Simulation summary

the gas-phase dissociative ionization e⁻ + TaO → Ta⁺ + O + 2 e⁻ / ωB97M-V//ωB97X-D3(BJ) (remark: not checked against measurements; an atom's spin-orbit lowering may be too small) / thermochemical threshold E<sub>th</sub>(0 K): 15.39 eV
gas-phase dissociative electron attachment e⁻ + Zr(NHMe)(OMe)3 → Zr(OMe)3 + NHMe⁻ / PBE0-D3(BJ)//ωB97X-D3(BJ) (remark: not checked against measurements) / thermochemical threshold E<sub>th</sub>(0 K): 3.46 eV
gas-phase dissociative electron attachment e⁻ + Si(nBu)F2 → Si(nBu)F⁻ + F / r2SCAN-D4//ωB97X-D3(BJ) (remark: not checked against measurements) / thermochemical threshold E<sub>th</sub>(0 K): 4.81 eV
electron-impact dissociative attachment of TaF<sub>3</sub> gas forming TaF<sub>2</sub> and F⁻ / PBE0-D3(BJ)//ωB97X-D3(BJ) (remark: not checked against measurements; a ground state's spin is unsure) / thermochemical threshold E<sub>th</sub>(0 K): 3.10 eV
gas-phase ion-pair formation e⁻ + BMe3(NH3) → BMe2(NH3)⁺ + CH3⁻ + e⁻ / PBE0-D3(BJ)//ωB97X-D3(BJ) (remark: not checked against measurements) / thermochemical threshold E<sub>th</sub>(0 K): 8.68 eV
gas-phase dissociative electron attachment e⁻ + B(tBu)Cl2 → BCl2 + tBu⁻ / PBE0-D3(BJ)//ωB97X-D3(BJ) (remark: not checked against measurements) / thermochemical threshold E<sub>th</sub>(0 K): 4.14 eV
the gas-phase dissociative ionization e⁻ + Ti(NH2)(NMe2) → Ti(NMe2) + NH2⁺ + 2 e⁻ / B2GP-PLYP-D3(BJ)//ωB97X-D3(BJ) (remark: not checked against measurements; a structure keeps a stray imaginary mode; a ground state's spin is unsure) / thermochemical threshold E<sub>th</sub>(0 K): 15.18 eV
electron-impact dissociative attachment of GaOCl gas forming GaCl and O⁻ / r2SCAN-D4//ωB97X-D3(BJ) (remark: not checked against measurements) / thermochemical threshold E<sub>th</sub>(0 K): 1.76 eV